Computed values

1. one additional N atom incorporated in an amorphous Al60Ti40 matrix, mean over cells, at the most stable site: DFT (r2SCAN) (remark: a learned potential made the glass) distance from N to the nearest host atom 1.97 Å, coordination number of N 5.7